Calculated properties

formula & symmetry & system & theory & remark & result \\
\hline
Ir & Fm-3m & Al-H pair (Al on Ir's site and interstitial H), 108-site supercell, 1.83 Å apart, sharing 3 host neighbours, H beside 3 Ir & r²SCAN & - & relaxation volume change ΔV_rel on pairing 0.7 Å3; largest shift in position of any host atom 0.08 Å; Bader charge on Al 2.25 e; d_min(Al-Ir) 2.59 Å; off-centre shift of aluminum relative to its lattice site 0.19 Å; Bader charge on H -0.31 e \\
Cu2O(100) with 5.6 bridging OH per nm² (a model of copper's native oxide) & - & reaction O-H* + HfCl4 → O-HfCl3* + HCl at a full inhibitor layer of aniline (bound by aniline + OH* → C6H6N* + H2O; 4.2 per nm²), 1.43 nm² cell, gas at 10 Pa & transition-state theory on rev-vdW-DF2//r2SCAN+rVV10 & not checked against measurements; with estimated vibrations & log10 of the net rate per site in s⁻¹ at 150 °C, for this reaction in the absence of competing ones -19.3; log10 of the net rate per site in s⁻¹ at 250 °C, for this reaction in the absence of competing ones -15.6; log10 of the net rate per site in s⁻¹ at 350 °C, for this reaction in the absence of competing ones -13.1 \\
sandwich of non-crystalline SiO2 between molybdenum (110) slabs enriched in oxygen by 1.8 atoms per nm² & - & O atom (bonded to 2 Si at 1.62 to 1.66 Å with an angle of 123°; 3.6 Å into the amorphous SiO2 from the electrode's outer plane) in a stack & r2SCAN ΔSCF & atoms' shifts narrowly missed their lab check; one small model of the interface; the stack has a lower, rebuilt form; the shift's zero is unsure by a few tenths of an eV & O 1s core-level shift with respect to the mean binding energy in a-SiO2 3–5.5 Å from the metal -0.46 eV \\
oxygen vacancy near the a-HfO2/a-In2O3 interface & - & depth in a-In2O3 = 6.5 Å, relative to interface 1 & r²SCAN & one site in one model; shallow levels aren't counted; a lower structure may be missing & charge state stable throughout the band gap of amorphous In2O3 2 e \\